Computed values

| compound | space group | system | functional | remark | result | experiment |
|---|---|---|---|---|---|---|
| monoclinic ordered InP0.5As0.25Sb0.25 | Cm, monoclinic | (010) face, slab thickness = 10.7 Å | DFT-PBE | - | E_vac − E_CBM 3.92 eV | - |
| Bh CoPt | P-6m2, hexagonal | (11-20) face, slab thickness = 9.4 Å | DFT-PBEsol | - | electronic density of states near the Fermi level (within about 0.2 eV) 1.280 states/eV per atom; spin polarization around the Fermi energy -70.32 %; maximum spin magnetic moment on a single atom 2.011 μB | - |
| tetragonal ordered LiFeP0.5As0.5 | P4mm, tetragonal | neutral point defect Fe_As, 24-atom host supercell | DFT-PBEsol | - | electronic density of states near the Fermi level (within about 0.4 eV) 0.638 states/eV per atom; spin polarization around the Fermi energy -8.63 %; net μ_spin per cell 5.873 μB; maximum spin magnetic moment on a single atom 2.453 μB | - |
| tetragonal MoGeSi | I4mm, tetragonal | (110) face, slab thickness = 11.5 Å | DFT-r2SCAN | doubtful: it includes the strain energy of another functional's geometry | E_surf 2.05 J/m² | - |
| chalcopyrite-type ZnSnP2 | - | (110) face, slab thickness = 7.9 Å | PBE+D3(BJ) | - | E_vac − E_CBM 4.47 eV | ZnSnP2 (chalcopyrite, I-42d): electron affinity = 4.25 eV |
| monoclinic MgZn5O6 | C2, monoclinic | - | DFT-PBE | - | formation energy from the elements -1.59 eV/atom | - |
| trigonal HfSnS2Se2 | P3m1, trigonal | - | HSEsol | - | computed largest eigenvalue gap in the neighborhood of the Fermi level 1.260 eV; computed occupied-unoccupied gap 1.260 eV | - |
| cubic ordered NaTa0.75Nb0.25O3 | Im-3m, cubic | - | DFT-PBE | doubtful: it includes the strain energy of another functional's geometry | formation energy from the elements -2.57 eV/atom | - |
| Ag | Fm-3m | (001) surface, 4.1 Å film | DFT-PBEsol | - | average nearest-neighbor distance ⟨dNN⟩ 2.827 angstrom; geometric slab thickness excluding atomic radii 1.972 angstrom; smallest interatomic separation 2.827 angstrom | - |
| monoclinic ordered Sn0.5Ge0.5O2 | P21/c, monoclinic | (010) face, slab thickness = 9.8 Å | DFT-r2SCAN | - | computed minimum direct band gap 1.729 eV | - |
| Eu2STe | P4/mmm | - | DFT-PBE | - | a-axis lattice constant 4.397 angstrom; cell parameter along the c axis 6.232 angstrom; mass per unit volume 6.389 g/cm3; average nearest-neighbor distance ⟨dNN⟩ 3.109 angstrom; smallest interatomic separation 3.109 angstrom | - |
| monoclinic SnGeSi | Cm, monoclinic | (010) face, film thickness: 8.4 Å, termination: H | HSEsol | - | computed band gap 1.80 eV | - |
| cubic Laves phase YIr2 | - | - | DFT-PBEsol | - | electronic density of states near the Fermi level (within about 0.4 eV) 0.761 states/eV per atom | - |
| orthorhombic ordered MgS0.2Se0.6Te0.2 | Imm2, orthorhombic | (100) face, slab thickness = 8.6 Å | DFT-PBE | - | computed band gap 2.03 eV | - |
| SnSi5Ge5C | Cm | - | PET-OMat-S (machine-learned potential) | - | longitudinal sound velocity vl (polycrystalline) 5.874 km s⁻¹; transverse acoustic velocity vT in polycrystalline form 3.509 km s⁻¹; θD^el 420.8 K | - |
| half-Heusler TiCoSb | F-43m | - | WC | doubtful: it includes the strain energy of another functional's geometry | formation energy from the elements -0.69 eV/atom | - |